[PBEsol] NbCoO3 (space group R-3, #148) (remark: not the ground state): lowest q = 0 optical phonon frequency ν_opt (minus sign if imaginary) = 132.6 cm^-1
[PBEsol] CoSn2 (space group I4/mcm), +3% uniaxial strain along [110]: lowest q = 0 optical phonon frequency ν_opt (minus sign if imaginary) = 96.45 cm^-1
[MACE-MPA-0 (machine-learned potential)] MnLa2Ba (space group R3m, #160): lowest q = 0 optical phonon frequency ν_opt (minus sign if imaginary) = 23.20 cm^-1
[r²SCAN+D3(BJ)] 1T-platinum diselenide (space group P-3m1, #164): lowest q = 0 optical phonon frequency ν_opt (minus sign if imaginary) = 176.8 cm^-1
[HSE06] silver metaborate (space group C2/m, #12): lowest q = 0 optical phonon frequency ν_opt (minus sign if imaginary) = 73.17 cm^-1
[MACE-MPA-0 (machine-learned potential)] VRuPtAu (space group Pmmm), +3% biaxial strain in the (100) plane, other dimensions held: lowest q = 0 optical phonon frequency ν_opt (minus sign if imaginary) = -75.93 cm^-1
[r²SCAN+D3(BJ)] GaIn3Se3S (space group R3m, #160): lowest q = 0 optical phonon frequency ν_opt (minus sign if imaginary) = 17.89 cm^-1
[PBEsol] InTa3C (space group Cmcm, #63): lowest q = 0 optical phonon frequency ν_opt (minus sign if imaginary) = 71.51 cm^-1